Formula, Space group, Method, Plasma energy of the free electrons [eV]
SrLaC4, "Imma, orthorhombic", "r²SCAN, from the optical spectrum", 3.93